| compound | method | remark | result |
|---|---|---|---|
| crystalline TaZrC2 on amorphous ZrO2 with 7 O/nm² between them | DFT (r2SCAN) | a learned potential made the glass; this method failed its lab check | effective metal work function 3.630 eV |
| crystalline Ir3Zr/a-HfO2, with 2 O/nm² at the interface | DFT (r2SCAN) | a learned potential made the glass; this method failed its lab check | effective metal work function 4.516 eV |
| BiRe on amorphous HfSiO4 | DFT (r2SCAN) | a learned potential made the glass; this method failed a lab check: effective work function on HfO₂ | effective metal work function 4.305 eV |
| crystalline Hf3ZrC4/a-Al2O3, with 7 O/nm² at the interface | DFT (r2SCAN) | a learned potential made the glass; this method failed its lab check | effective metal work function 4.140 eV |
| In/a-Al2O3 | DFT (r2SCAN) | a learned potential made the glass; this method failed a lab check: effective work function on HfO₂ | effective metal work function 3.870 eV |
| W3Cu/a-ZrO2 | DFT (r2SCAN) | a learned potential made the glass; this method failed a lab check: effective work function on HfO₂ | effective metal work function 4.093 eV |
| Ti3Ir/a-SiO2 | DFT (r2SCAN) | a learned potential made the glass | effective metal work function 3.690 eV; workfunction of the detached gate metal 3.479 eV; unrelaxed Wad 2.853 J/m2 |
| crystalline HfTaN2/a-ZrO2 | DFT (r2SCAN) | a learned potential made the glass; this method failed its lab check | effective metal work function 4.005 eV |
| Zn3Mo/a-ZrO2 | DFT (r2SCAN) | a learned potential made the glass; this method failed a lab check: effective work function on HfO₂ | effective metal work function 3.898 eV |
| crystalline TiN/a-HfO2, with 2 O/nm² at the interface | DFT (r2SCAN) | a learned potential made the glass; this method failed its lab check | effective metal work function 4.366 eV |
| crystalline Re3Mg/a-HfO2, with 2 O/nm² at the interface | DFT (r2SCAN) | a learned potential made the glass; this method failed its lab check | effective metal work function 4.137 eV |
| crystalline Au3Cu/a-Al2O3 | DFT (r2SCAN) | a learned potential made the glass; this method failed its lab check | effective metal work function 5.061 eV |